With LDA, we obtain for a neutral nitrogen-site vacancy (VN) (site 6 of 8) in Zn3In2Ge3N8 [Pm] (32-atom supercell, elemental reference states) (remark: doubtful: it includes the strain energy of another functional's geometry) a defect formation enthalpy ΔHf of 2.29 eV.
With r2SCAN, we obtain for neutral hydrogen in an interstitial position (H_i) in In3AlP3Sb [Cm] (32-atom supercell, elemental reference states) (remark: doubtful) a defect formation enthalpy ΔHf of 1.47 eV.